Simulation summary

4H-SiC (space group P63mc), Be on Si's site next to Sc on Si's site, 4H polytype, charge 0, spin 1/2, on the quasi-cubic site of Si and the quasi-cubic site of Si, about C1 symmetry, nucleus: Sc with 5 C at 2.12 to 2.91 Å, part of the defect, 3.79 Å from the atom with the most spin; HSE06 hybrid DFT (remark: transition-metal guests' couplings missed their lab check); Fermi contact hyperfine coupling of ⁴⁵Sc 17.8 MHz; ⁴⁵Sc dipolar hyperfine coupling constant T (A$_∥$ = a$_{iso}$ + 2T) 10.7 MHz
free-standing HfO$_2$ slab (parent phase: tetragonal P42/nmc, orientation: (100), cation layers: 8), indexed on a 3.6 × 3.6 × 5.2 Å cell, with 1 × (O replaced by NH) on each face per 37 Å² cell; HSE06 on r2SCAN+rVV10 geometries (remark: not checked against measurements; it may have no barrier to the lower form; rough, as the bare film leaves this phase; only metastable); ΔE per O → NH substitution vs. the bare slab (NH$_3$ in, H$_2$O out, negative if favorable) 1.728 eV
gas-phase conversion of GaHF$_2$ to GaH$_2$F via protonolysis by H$_2$ with release of HF; PBE0-D3(BJ)//ωB97X-D3(BJ) (remark: the same calculation in ωB97M-V missed its lab check on activation energies); enthalpy barrier at 298 K with respect to the free reactants on the singlet potential energy surface 91.1 kJ/mol
amorphous oxide with a metal composition of In:Ga:Zn = 1:3:6, O atom (bonded to 2 In and 2 Zn; 3.72 Å from the defect) at interstitial H (charge -1; as a hydroxyl; nearest metals Zn at 2.2 Å, Zn at 2.4 Å, Ga at 2.4 Å, Zn at 2.7 Å and Zn at 2.8 Å); r2SCAN meta-GGA (remark: such values missed their lab check; a learned potential made the glass; metals trap two of the electrons, and in HSE06 such forms are almost never as stable as charge +1; includes a lasting rearrangement of the glass); NQCC C_Q for ¹⁷O 1.22 MHz; EFG asymmetry parameter η 0.55
polar orthorhombic (Pca21) HfO$_2$ with Ce on 12.5% of the cation sites, (001) film at -2% biaxial strain, one quasi-random Hf28Ce4O64 cell, uniform polarization reversal with oxygen crossing the cation planes, through Pbcm; r2SCAN+rVV10; volume per cation site at the transition state 32.97 Å3; computed energy gap (at the transition state) 2.27 eV
Ti(N(CH3)2)3Cp adsorbed on Si-terminated C54-TiSi2(111) precovered with 8.8 Si per nm², 1.82 nm² cell; rev-vdW-DF2 (remark: this method missed its lab check on clean surfaces; the search may have missed a lower arrangement of the layer); formation energy referenced to the free CpTi(N(CH$_3$)$_2$)3 molecule -1.48 eV; adsorption energy relative to that on the clean surface (positive = destabilized) -0.24 eV
intermediate of the gas-phase oxidative addition Ru(dmbd)(CO)2 + PH3 → RuH(dmbd)(PH2)(CO)2, singlet, with both the old and the new bonds; dmbd: 2,3-dimethylbutadiene; ωB97M-V//ωB97X-D3(BJ) (remark: not checked against measurements); ΔH_298 with respect to the isolated reactants -71.1 kJ/mol
hydroxylated α-cristobalite SiO$_2$(101) (single silanols, 4.9 OH/nm²), band of the bend of OH bonded to Si (mixed with the Si-O stretch of OH bonded to Si; motion of the slab's own bonds; the higher in wavenumber of 2 such; one mode per cell) at the reacting site before the step O-MoOCl3* + NH3 → O-MoOCl2(NH2)* + HCl (earlier: MoOCl4 binds at O-H and loses Cl as HCl), 1.6 nm² cell; rev-vdW-DF2 (remark: not checked against measurements); out-of-plane IR intensity per cell 100 km/mol
bare TiN(111) with Ti as the outermost layer, etch step CH3F(g) → CH3 (on 3 Ti) + F (on 3 Ti) (CH3F breaking its C-F bond), 0.93 nm² cell; RPBE//r2SCAN+rVV10 (remark: not checked against measurements; its electronic state is in doubt; r2SCAN+rVV10's magnetism here may be an artefact); adsorption energy before reaction (negative if bound) -0.02 eV; reaction energy referenced to the separated reactants -3.62 eV
m-zirconium dioxide, (Al$_{\mathrm{Zr}}$–Ga$_{\mathrm{Zr}}$) defect complex, charge -1, spin 1/2, about C1 symmetry, nucleus: Ga with 4 O at 1.91 to 1.93 Å, part of the defect, 2.69 Å from the atom with the most spin; PBEsol on HSE06 geometries (remark: this charge is never the stable one; the isotropic part lacks core polarization); ⁶⁹Ga isotropic hyperfine coupling -26.7 MHz; b(⁶⁹Ga) (axial hf term, A∥ = a + 2b) -0.40 MHz
Ir(acac)(CO)$_2$* → Ir(CO)$_2$* + acac* on Ir(211) with 7.7 O per nm² preadsorbed, 1.82 nm² cell, acac: acetylacetonate; harmonic transition-state theory on r2SCAN+rVV10//rev-vdW-DF2 (remark: the same calculation in rev-vdW-DF2 missed its lab check on clean surfaces' barriers; an adsorbed state may be short-lived; it may split as it lands; may be too fast, as any rise to the separated fragments isn't counted); decadic logarithm of the forward rate coefficient in s⁻¹ at 200 °C 4.7; decadic logarithm of the forward rate coefficient in s⁻¹ at 300 °C 6.3; decadic logarithm of the forward rate coefficient in s⁻¹ at 400 °C 7.4
gas-phase ligand exchange Mo(CH2CHCH2)Cp(CO)2 + SiCl$_4$ → MoCpCl(CO)2 + SiCl$_3$CH$_2$CHCH$_2$; ωB97X-D3(BJ); Mo-Cl bond length in the first product (bond formed by the reaction) 2.31 Å; Mayer bond order (MBO) of the newly formed Mo–Cl bond in the first product 0.99; q_Mo (Hirshfeld, product 1) 0.41 e; length of the new silicon–carbon bond in the second reaction product 1.85 Å; Si-C Mayer BO (bond formed, product 2) 1.10; q(Si) (Hirshfeld, second product) 0.36 e
β-Si$_3$N$_4$(0001) terminated with 6.0 NH$_2$/nm² and 6.0 NH/nm², etch step (*N)2(*NH)SiF + HF(g) + NH3(g) → (*N)2SiF2···*NH2 + NH3(g) (HF adding across the Si-N back bond (to *NH), with NH3 as the proton's relay), 1.50 nm² cell; HSE06-D3(BJ)//r2SCAN+rVV10 (remark: r2SCAN+rVV10 missed its lab check on barriers); energy barrier from the adsorbed state 1.71 eV; transition state energy with respect to the separated reactants 0.50 eV; E$_a$,reverse relative to an intermediate 0.89 eV; largest cumulative energy rise from any state to a later one on the reaction and desorption pathway 1.71 eV
first intermediate in the aqueous cleavage of the Si-Si bond of SiH(SiH3)F-SiH3 (a cluster model of silicon) by water (helped by H3PO4), 3 further explicit waters, etchant at 1 mol/L, associative path; at this point: adduct; ωB97M-V/SMD//B3LYP-D4; Wiberg bond order between the central Si and the leaving Si 0.81; central Si atomic charge (IAO) 0.90 e; q$_{IAO}$(leaving Si) 0.16 e; Wiberg bond index (WBI) for the new Si-O bond 0.62
Ru(0001)-(2×2) with 0.25 ML of O in hcp sites, surface Ru atom (bonded to O and 9 Ru, and to Si of the adsorbate; 1.1 Å below the adsorbate-free surface's top heavy atom) beside the adsorbed product of the step Si2Cl6 → SiCl3* + SiCl3* (SiCl3 = trichlorosilyl), coverage 0.99 per nm²; r2SCAN+rVV10 (remark: the product may have lower forms); bond length d(Ru-O) 2.06 Å; minimum bond distance r$_{min}$(Ru–Ru) 2.61 Å; max. Ru-Ru bond distance 2.85 Å; interatomic distance of the Ru-Si bond (substrate to adsorbate) 2.29 Å
zincblende gallium arsenide (space group F-43m, cubic), C$_{\mathrm{i}}$, neutral, 2 unpaired electrons; PBEsol (partly with r2SCAN force constants) + T-matrix and Boltzmann transport (remark: the same calculation in r2SCAN missed its lab check; leaves out scattering by the defect's spin or reorientation; from a small supercell, whose images affect the defect strongly); n$_{defect}$ for a 10% reduction in κ$_L$ at room temperature 8.3e+18 per cm³; n$_{defect}$ for a 50% reduction in κ$_L$ at room temperature 1.7e+20 per cm³
reaction Co(EtCp)2* + O* → Co(cyclo[C(CHCH3)CHCHCHCH])(EtCp)* + OH* on Co(0001); harmonic transition-state theory on RPBE//rev-vdW-DF2 (remark: no saddle, and the path may rise further); log10 of the forward rate constant in s⁻¹ at 200 °C, per site at unit coverages 2.7; log10 of the forward rate constant in s⁻¹ at 300 °C, per site at unit coverages 4.5; log10 of the forward rate constant in s⁻¹ at 400 °C, per site at unit coverages 5.7
initially bare cubic TaN(100), then modified (added F: 1.3 per nm²), recoil ejection of F from the surface, kick along the outward normal to the F atom, which has 1 F-Ta bond to the surface and is outermost, 0.77 nm² cell at 0 K, one trajectory after a recoil of 6.29 eV; r2SCAN molecular dynamics (remark: the fragment may still share charge with the slab where its flight was stopped); max. F restoring force 3.16 eV/Å; F rise at F$_{max}$ 0.45 Å; outgoing angle θ$_{out}$ measured from the normal as the F gets clear of the surface 1 deg; lateral kinetic energy of the F atom as it clears the surface 0.00 eV; E$_k$(slab) when the F gets clear of the surface 0.05 eV; Δr$_{max}$ of the slab atoms as the ejected F comes clear 0.22 Å
a-InGaZnO$_4$ with 6.9 surface OH sites per nm², band of the Ga-F stretch of F bonded to Ga and W (mixed with the W-O stretch of OH bonded to Ga and W; one mode per cell) at the reacting site before the step O-WF5* + H2O → O-WF4(OH)* + HF (earlier: WF6 binds at O-H and loses F as HF), 1.2 nm² cell; DFT (PBEsol) (remark: one small patch, and a learned potential made the glass); average length of the stretching bonds 1.967 Å
amorphous oxide with a metal composition of In:Ga:Zn = 1:4:1, Ga atom (bonded to 4 O; 2.56 Å from the defect) at interstitial H (charge -1; as H on metal; nearest metals In at 1.7 Å, Ga at 2.6 Å, In at 2.7 Å, Ga at 2.8 Å and Zn at 2.8 Å); HSE06 on r2SCAN geometries (remark: such values missed their lab check; a learned potential made the glass; usually not the lowest form at this charge); ⁷¹Ga quadrupole coupling C_Q (eQV_zz/h) -8.3 MHz
c-silicon, (Al$_{\mathrm{Si}}$–Au$_{\mathrm{Si}}$) defect complex, in its lowest form at each charge; HSE06 hybrid DFT (remark: the spin is unsure); defect relaxation volume for q = 0 7.9 Å3; rate of change of formation energy with (001) in-plane biaxial tensile strain at charge 0 -61 meV/%; strain sensitivity of the defect formation energy under [110] uniaxial tensile stress, signed minimum over orientations (q = 0) -65 meV/%; highest slope of formation energy vs. tensile strain among defect orientations, uniaxial stress along [110], charge 0 8 meV/%
cleavage of the Al–O bond of [Al(OH)$_3$-OSi(OH)$_3$]⁻ (a cluster model for aluminum silicate) by HF$_2$⁻ in water, 3 further explicit waters, etchant at 1 mol/L, a path on which the metal first binds the new group; ωB97M-V/SMD//B3LYP-D4 (remark: this method missed its lab check; continuum solvation is poor at so high a charge; includes the metal's uptake of water; the metal may hold too few waters; forms with a further bridge, which can be much lower, were left out); ΔG(separated reactants → product complex) at 25 °C -15.6 kJ/mol
amorphous Al$_2$O$_3$ surface with an F coverage of 7.2 nm⁻², ligand transfer F* + GeCl4 → Cl* + GeFCl3, which hands Cl to a top Al atom (originally bonded to 2 O and 2 F), 1.11 nm² cell; r2SCAN+rVV10 (remark: one patch of a glass that a learned potential made; the surface is metastable, as it has a lower form); q$_{TS}$(Al) of the reacting atom (Bader) 2.59 e; q$_{TS}$(F) of the reacting atom (Bader) -0.79 e; q$_{TS}$(Ge) of the reacting atom (Bader) 2.09 e; q$_{TS}$(Cl) of the reacting atom (Bader) -0.74 e
c-boron nitride, Au$_{\mathrm{i}}$, in the growth that favours it most, with chemical potentials relative to the elements of 0 eV for Au; r2SCAN with HSE06 band edges (remark: a lower state may be missing; not converged with the cell's size; not checked against measurements); E$_{form}$ at the VBM (q = 0) 20.99 eV
an adatom of Zr on free-standing monolayer ZrNCl (β); HSE06 hybrid DFT (remark: depends on the cell's size; the same atoms are lower as another defect; not checked against measurements); E$_{form}$ of the neutral defect relative to bulk hcp Zr 3.06 eV
amorphous Ga-Zn mixed oxide with a molar Ga-to-Zn ratio of 1:5, Ga atom (bonded to 4 O; 3.88 Å from the defect) at interstitial H (charge -1; as a hydroxyl; nearest metals Zn at 2.5 Å, Zn at 2.5 Å, Zn at 3.3 Å, Zn at 3.4 Å and Zn at 3.6 Å); r2SCAN meta-GGA (remark: such values missed their lab check; a learned potential made the glass; it may ionize in a larger cell; metals trap two of the electrons, and in HSE06 such forms are almost never as stable as charge +1; the sign means little, as η is near 1); ⁷¹Ga quadrupole coupling C_Q (eQV_zz/h) -12.5 MHz; EFG asymmetry parameter η 0.97
hydroxylated rutile SnO$_2$(110) with 4.7 terminal OH and 4.7 bridging OH per nm², reaction O-H* + SnMe4 → O-SnMe3* + CH4 (first ligand exchange), 1.29 nm² cell; RPBE//r2SCAN+rVV10 (remark: not checked against measurements; sensitive to the slab's thickness); adsorption energy before reaction (negative if bound) 0.35 eV; overall reaction energy, from separated reactants to separated products -0.09 eV; reaction energy from separated reactants to adsorbed products, before desorption 0.01 eV; product desorption energy -0.10 eV
interstitial O in amorphous In-Ga-Zn-O with an In:Ga:Zn atomic ratio of 2:1:2, mean over sites, Fermi level at the conduction band minimum, against ½O2; HSE06 (relaxed in HSE06) (remark: a learned potential made the glass; not checked against measurements, and a related check on crystals missed); defect formation energy, q = -1 0.52 eV; defect formation energy, q = -2 -0.74 eV
wurtzite beryllium oxide, (Li$_{\mathrm{Be}}$–V$_{\mathrm{Be}}$) defect complex, in the lowest form on its migration path; r2SCAN meta-GGA (remark: the pair may not be bound; a rival form or path lies close; not checked against measurements); min eig(P$_{ij}$), elastic dipole tensor, q = -3, E$_F$ − E$_{VBM}$ = 0 (positive for expansion) 2.2 eV; elastic dipole tensor, middle principal component, q = -3, E$_F$ at VBM, positive if the defect expands the lattice 23.0 eV; maximum principal elastic dipole, charge -3, E$_F$ − E$_{VBM}$ = 0 (positive for expansion) 23.9 eV
tetragonal germania, Mo$_{\mathrm{Ge}}$, net spin 1 μB at charge +1 and 2 μB at charge 0; HISS (remark: this method missed its lab check); (+/0) CTL above the VBM 2.78 eV; (+/0) CTL below the CBM 2.26 eV
CH$_3$CH$_2$OH* → CH$_2$CH$_2$OH* + H* on Mo(110) precovered with 1.7 C$_6$H$_6$/nm², 1.75 nm² cell; RPBE//rev-vdW-DF2 (remark: the reactant is unbound in this method, so this means little); forward barrier E$_a$,fwd, referenced to the adsorbed reactant 0.83 eV
gaseous Pd(PF3)2, name: bis(trifluorophosphine)palladium; G0W0@ωB97X-D3(BJ)//ωB97X-D3(BJ) (remark: not checked against measurements); binding energy of occupied level 13, counted from the highest, with levels of like energy grouped 38.4 eV; binding energy of occupied level 14, counted from the highest, with levels of like energy grouped 39.8 eV